We ran ωB97X-D3(BJ) on gaseous Mo(CO)3(PMe3) (name: tricarbonyl(trimethylphosphine)molybdenum) and found that its max. bond angle C-Mo-P is 177 °.
We ran ωB97X-D3(BJ) on gaseous Mo(CO)4(PMe3)⁻ (doublet, anion of: tetracarbonyl(trimethylphosphine)molybdenum) and found that its max. bond angle C-Mo-P is 179 °.